DFT results

Compound & System & Functional & Remark & Result \\
\hline
a bilayer of GaSe-type Ga2SSe (S-Ga-Ga-Se from the bottom) on SnS2 in AbC AbbA stacking & sites lettered from the bottom, anions in capitals, strained to a common lattice & rev-vdW-DF2 & not checked against measurements; sensitive to the choice of valence shells & vertical distance between the nearest atomic planes of adjacent layers 2.986 angstrom \\
GaSe-type Ga$_{2}$SSe bilayer in AbbA BccB stacking with the layers facing each other through their S planes, each layer S-Ga-Ga-Se from the interface outward & atomic planes listed from the bottom, A/B/C for anions and a/b/c for cations & optB86b-vdW & not checked against measurements; sensitive to the choice of valence shells & vertical distance between the nearest atomic planes of adjacent layers 3.090 angstrom \\
a bilayer of ZrSSe (S-Zr-Se from the bottom) on GaSe in AbbA BaC stacking & sites lettered from the bottom, anions in capitals, strained to a common lattice & r2SCAN+rVV10 & not checked against measurements & vertical distance between the nearest atomic planes of adjacent layers 3.216 angstrom; dipole potential step (upper vacuum relative to lower vacuum) -121.6 mV; wavenumber of the rigid-layer shear mode 12.3 cm-1; rigid-layer compressional mode frequency 28.8 cm-1; 2D electron density lost by the bottom layer to the top layer 1.41 ×10¹² cm⁻² \\
2L WSSe (SWSe–SeWS, AbA BcB stacking) & with +2% biaxial strain applied, stacking notation starts at the bottom, capitals mark anions & optB86b-vdW & not checked against measurements; sensitive to the choice of valence shells & vertical distance between the nearest atomic planes of adjacent layers 3.218 angstrom \\